First-principles data

amorphous indium-zinc oxide (1:3 In:Zn), O atom (bonded to 3 In and 1 Zn; 3.28 Å from the defect) at an O vacancy holding two H (charge 0; as two H on metals; the missing O was bonded to 4 Zn; nearest metals Zn at 1.7 Å, Zn at 2.0 Å, Zn at 2.5 Å, Zn at 3.1 Å and Zn at 3.4 Å) | HSE06 on r²SCAN geometries (remark: such values missed their lab check; a learned potential made the glass; includes a lasting rearrangement of the glass) | C_Q(¹⁷O): 3.01 MHz
cubic Y2O3 [Ia-3], Be migration by the vacancy mechanism, path: the lowest for long-range travel, on Y's site, paired with a vacancy of Y, charge -4 | DFT (r2SCAN) (remark: the pair may not be bound; not checked against measurements) | migration barrier: 2.40 eV
surface-hydroxylated m-HfO2(-111) (2.3 OH_t and 2.3 OH_br per nm²), surface Hf atom (bonded to 6 O, and to N of the adsorbate; 1.5 Å below the adsorbate-free surface's top heavy atom; one of 2 alike) beside intact adsorbed Sn(NMe2)4, surface concentration Γ = 0.76 nm⁻² | r²SCAN ΔSCF on r²SCAN+rVV10 geometries (remark: its lab check passed, but had no case like this; at best metastable, as a reacted form is lower; less sure for a transition metal in a compound) | ΔBE(Hf 4f7/2) vs. the substrate peak: -0.03 eV | Hf 4f7/2 initial-state shift vs. the substrate line: -0.05 eV | relaxation contribution to the Hf 4f7/2 chemical shift with respect to the substrate peak: 0.02 eV
initially clean Mo(110) surface with Cl at a coverage of 10.7 × 10¹⁴ cm⁻², recoil ejection of Cl from the surface, primary knock-on atom Cl in the topmost position, 1 Cl–Mo bond to the slab, directed along the normal toward vacuum, 0.84 nm² cell, 0 K | RPBE on r²SCAN geometries (remark: the same calculation in r2SCAN missed its lab check on differences between elements' cohesive energies) | single-point removal energy of neutral Cl with no geometry optimization: 2.81 eV